DFT results

* In<sub>2</sub>WO<sub>6</sub> (space group P2<sub>1</sub>2<sub>1</sub>2<sub>1</sub>, No. 19): r2SCAN shifted to the HSE06 gap refractive index along the a axis at 589 nm 2.22, real part of the refractive index for E ∥ b at 589 nm 2.26, RI at 589 nm (along c) 2.26
* LaCsI₄ (space group Cmc2₁, no. 36): r2SCAN+rVV10 mean Bader effective charge Q<sub>B</sub> of Cs 0.85 e, mean Bader effective charge Q<sub>B</sub> of La 1.88 e, mean Bader effective charge Q<sub>B</sub> of I -0.68 e
* La<sub>2</sub>C<sub>2</sub>F (space group C2/c, No. 15): r²SCAN Im ε<sub>inter</sub> at ħω = 0.5 eV 20, Im ε<sub>inter</sub> at ħω = 0.75 eV 12, Im ε<sub>inter</sub> at ħω = 1 eV 12, Im ε<sub>inter</sub> at ħω = 1.25 eV 12, Im ε<sub>inter</sub> at ħω = 1.5 eV 9.9, Im ε<sub>inter</sub> at ħω = 2 eV 9.0
* Na<sub>2</sub>PbPuTe<sub>4</sub> (space group P2/m, No. 10): r2SCAN+rVV10 largest on-site spin moment (sphere-integrated) 4.64 Bohr magnetons
* CuN<sub>4</sub>O<sub>10</sub> (space group P2<sub>1</sub>/m, No. 11): r2SCAN+rVV10 E<sub>hull</sub> 16 meV/atom, cohesive energy of the solid 3.78 eV/atom, mass density 2.69 g/cm³
* Sc<sub>4</sub>P<sub>3</sub>S (space group Pm-3m, No. 221): r²SCAN Sc 3d orbital occupancy per atom 1.8, band center ε_3d − E<sub>F</sub> of occupied Sc states -3.38 eV, P 3p orbital occupancy per atom 4.1, band center ε_3p − E<sub>F</sub> of occupied P states -3.20 eV, S 3p orbital occupancy per atom 4.8, band center ε_3p − E<sub>F</sub> of occupied S states -5.15 eV
* AgIrSbO6 (space group P-31c): r²SCAN volume per atom 13 Å3/atom
* Zr<sub>4</sub>Ir<sub>2</sub>In<sub>5</sub> (space group P2/m, No. 10): r²SCAN Fermi-level DOS projected onto Zr 4d orbitals (per eV per Zr atom) 0.49, Fermi-level DOS projected onto Ir 5d orbitals (per eV per Ir atom) 0.37, Fermi-level DOS projected onto In 5s orbitals (per eV per In atom) 0.029, Fermi-level DOS projected onto In 5p orbitals (per eV per In atom) 0.18
* Co<sub>4</sub>IrS<sub>8</sub> (space group C2/m, No. 12): r²SCAN maximum ρλ over the transport axes 286 ×10⁻¹⁶ Ω m²
* Ti<sub>8</sub>NiAu<sub>3</sub> (space group P4/mmm, No. 123): r²SCAN distance between the nearest titanium and nickel atoms 2.61 Å, nearest-neighbour Ti–Ti distance 2.80 Å, distance between the nearest titanium and gold atoms 2.84 Å
* Sc<sub>3</sub>Cu<sub>8</sub>Zn (space group R3m, No. 160): r²SCAN shear modulus μ 49.0 GPa, E-modulus 130 GPa, lateral contraction ratio ν 0.32, mass density 6.91 g/cm³, modulus of hydrostatic compression 121 GPa, elastic anisotropy (universal index) 0.14
* LaAg<sub>2</sub>O<sub>4</sub> (space group I4<sub>1</sub>/a, No. 88): r²SCAN m<sub>e</sub>* (∥ ab) 3.4 m0, electron effective mass along c 2.4 m0
* CsRb<sub>3</sub>Hg<sub>2</sub>Pb<sub>2</sub> (space group Pm, No. 6): r2SCAN shifted to the HSE06 gap calculated offset of the absorption onset above the band gap 0.18 eV, photon energy at which the direct absorption coefficient reaches 10 μm⁻¹ 1.32 eV, α at 589 nm (direct transitions only) 80 per μm, photovoltaic efficiency limit of a 0.5 μm film from direct optical transitions 13.0 %
* LiScAs<sub>2</sub>O<sub>7</sub> (space group C2, No. 5): HSE calculated minimum direct energy gap 6.00 eV, calculated band gap with SOC 5.90 eV
* Ca3Ni2Sn7 (space group Cmmm), 119Sn Mössbauer spectrum: r²SCAN ⟨δ⟩ relative to CaSnO<sub>3</sub> or SnO<sub>2</sub> 2.16 mm/s
* Ni<sub>3</sub>MnS<sub>4</sub> (space group P-43m, No. 215): r²SCAN heat of formation -0.5 eV/atom
* LiAlSi<sub>2</sub>O<sub>6</sub> (space group P2<sub>1</sub>/c, No. 14): r²SCAN distance between the nearest silicon and oxygen atoms 1.59 Å, distance between the nearest aluminum and oxygen atoms 1.82 Å, distance between the nearest lithium and oxygen atoms 2.06 Å
* Zr<sub>3</sub>NiPd<sub>2</sub>Zn<sub>3</sub> (space group P-62m, No. 189): r²SCAN V<sub>zz</sub> at the Zr nucleus -2.65 ×10²¹ V/m², (V<sub>xx</sub> − V<sub>yy</sub>)/V<sub>zz</sub> at the Zr site 0.17, magnitude of C<sub>Q</sub>(Zr) 11.3 MHz, highest nuclear quadrupole resonance frequency of zirconium 3.36 MHz, V<sub>zz</sub> at the Ni nucleus 0.40 ×10²¹ V/m², (V<sub>xx</sub> − V<sub>yy</sub>)/V<sub>zz</sub> at the Ni site 0.00
* SrAgScS3 (space group P21/m): r²SCAN m<sub>h</sub>* (∥ b) 0.37 m0, hole effective mass at 6° from the normal to the bc plane 1.8 m0, hole effective mass at 6 degrees from the crystallographic c direction 4.8 m0
* NiRh<sub>4</sub>CuGa<sub>2</sub> (space group P4/mmm, No. 123): r²SCAN bulk modulus B<sub>0</sub> 219 GPa
* Sc5Rh4Au (space group P4/mmm): r²SCAN shear modulus μ 56.1 GPa, E-modulus 149 GPa, lateral contraction ratio ν 0.32, mass density 8.08 g/cm³, modulus of hydrostatic compression 142 GPa, elastic anisotropy (universal index) 0.06
* GdI<sub>2</sub>Cl (space group C2/m, No. 12): r2SCAN+rVV10 Néel temperature 1.8 K, T<sub>MFA</sub> 5.6 K, Θ<sub>CW</sub> -5.9 K, bandwidth of spin-wave excitations 0.40 meV, maximum spin wave speed c<sub>max</sub> 0.19 km/s
* Cs<sub>4</sub>SrGe<sub>3</sub>Se<sub>9</sub> (space group R3, No. 146): r2SCAN+rVV10 centre of gravity of the occupied Se 4p states with respect to the top of the valence band -1.42 eV
* SrAlF<sub>6</sub> (space group R-3m, No. 166): r²SCAN color coordinate L* 31, redness (a*) 23, CIE 1976 b* coordinate 35, colour coordinate C* (CIELAB) 42